Computed values

We ran HSE06 on r2SCAN geometries on an O atom (bonded to 1 In, 2 Ga and 1 Zn at 1.95 to 2.24 Å) in InGaZnO₄ (amorphous, quench rate = 3 K/ps) (quenched structure 3, no defects) (remark: such values missed their lab check; a learned potential made the glass) and found that its quadrupole coupling C_Q of ¹⁷O is -2.58 MHz. We ran DFT-PBEsol on the band of the antisymmetric Si-O stretch of O bonded to two Si (the higher in wavenumber of 2 such; one mode per cell) at the reacting site after the step O-H* + O-SiH3* → (O)2SiH2* + H2 (earlier: SiH3(NiPr2) binds at O-H and loses NiPr2 as HNiPr2) on amorphous SiO₂ surface model (OH coverage = 4.1 nm⁻²) (cell area 1.5 nm²) (remark: such values missed their lab check in r2SCAN+rVV10; one small patch, and a learned potential made the glass; the product may have lower forms) and found that its harmonic wavenumber is 1057 cm-1.